Computed values

A (0001) surface slab of Au2Ga2In (approximately 13 Å thick, indexed in the ordered unit cell, with Al on the outermost Ga sites) was studied in DFT-LDA, where its work function equals 4.32 eV.
The (110) surface of rock-salt HfN [Fm-3m] (9.6 Å film) was studied in PW91, where its work function equals 3.68 eV. In experiments on HfN (Fm-3m), the work function is 3.7 eV.
As substituting for Te (next to 1 Hf and 2 Ti) in HfTiSe2Te2 [Pm] (1 in 8) was studied in rev-vdW-DF2, where its substitution energy equals 0.80 eV.
Au2Fe3Ni3 [P2/m, #10] was studied in PET-OMat-S (machine-learned potential), where its bulk modulus equals 161 GPa.
Ni [Fm-3m] was studied in GGA-PBE, where its bulk modulus equals 196 GPa. When it is measured, the bulk modulus is 176 GPa (polycrystal, annealed, commercial purity).
Within GGA-PBE, a neutral Ge-on-Si antisite defect in GeO4Si [P21, #4] (supercell of 24 atoms) is found to have a calculated widest gap near the Fermi level of 3.892 eV and a calculated gap between filled and empty levels of 3.892 eV.
Y2TaNbO8 [P1] was studied in DFT-LDA (remark: doubtful: it includes the strain energy of another functional's geometry), where its energy of formation equals -3.65 eV per atom.
Within GGA-PBE, the (111) surface of Co [Fm-3m] (10.1 Å film) is found to have a work function of 5.00 eV. In experiments on Co (fcc, Fm-3m), the work function is 5 eV.
Within GGA-PBE, a (010)-oriented surface of AsGaIn2Sb2 [Cm, #8] (film thickness 4.5 Å) is found to have a mean distance to the nearest neighbour of 2.592 Å, a distance between the film's outermost nuclei of 3.040 Å and a shortest distance between two atoms of 2.466 Å.
Within GGA-PBEsol, a Sn-for-In substitution in InLuPd [P-62m, #189] (dopant: Sn, 11.1%) is found to have a density of states within about 0.4 eV of the Fermi level of 0.542 states/eV per atom.
A neutral Si-on-Sn antisite in SnSi3CGe3 [Pmm2] (32-atom cell) was studied in LAK, where its density of states within about 0.4 eV of the Fermi level equals 0.092 states/eV per atom.
Within PET-MAD-S 1.6 (machine-learned potential), a (10-10)-oriented surface of C3Hf2Ti [P-3m1, #164] (film thickness 11.2 Å) is found to have a surface energy of 4.06 J/m².
A (001) film of Hf2Au (about 12 Å thick) was studied in r2SCAN meta-GGA, where its density of states within about 0.2 eV of the Fermi level equals 1.370 states/eV per atom.
Within GGA-PBEsol, a neutral Cd-on-Te antisite defect in CdHgSTe [P3m1, #156] (+0.8% biaxial strain in the (0001) plane of the ordered structure, 36-atom supercell, referenced to the pure elements) is found to have a defect formation energy of 1.96 eV.
Within GGA-PBE, the (11-20) surface of Ga2Al3P3As2 [R3m] (7.9 Å film) is found to have an electron affinity of 4.17 eV.
CGe3 [P-4m2, #115] was studied in GGA-PBE, where its density equals 5.428 g/cm³, its mean distance to the nearest neighbour equals 2.192 Å, its mean distance from C to its 4 nearest neighbours equals 2.123 Å and its mean distance from Ge to its 4 nearest neighbours equals 2.306 Å.
GeO8Sn2Zr [I-4, #82] was studied in DFT-LDA, where its volume equals 10.6 Å³ per atom.
Within GGA-PBEsol, a (110)-oriented surface of GaInPt [F-43m, #216] (film thickness 6.5 Å) is found to have a work function of 4.47 eV.
HfO4Sr2 [Pbam, #55] was studied in HSE06@PBE, where its calculated band gap equals 5.09 eV.
A (001)-oriented surface of pyrite-type PtSb2 (film thickness 9.8 Å) was studied in GGA-PBE, where its calculated band gap equals 0.00 eV. As measured, bulk PtSb2 (pyrite, Pa-3) has a band gap of 0.1 eV (indirect, optical absorption).
C3Mo2Ta [P-6m2, #187] was studied in GGA-PBE, where its lattice constant a equals 2.960 Å and its lattice constant c equals 17.09 Å.
Within WC, a neutral Al-on-Si antisite in SiAl2 [P-3m1] (27-atom cell) is found to have a density of states within about 0.4 eV of the Fermi level of 0.413 states/eV per atom.
A neutral B vacancy defect in hexagonal B2Hf (24-atom simulation cell, B-rich chemical potentials) was studied in SCAN (remark: doubtful: it includes the strain energy of another functional's geometry), where its defect formation energy equals 3.83 eV.
Within GGA-PBEsol, a Ti-for-Y substitution in N3Sc2Y [P-3m1, #164] (site fraction 1/6) is found to have a lattice constant a of 3.231 Å, a lattice constant c of 15.79 Å, a mean distance from the doped site to its 6 nearest neighbours of 2.179 Å and a change in volume per atom of -2.493 %.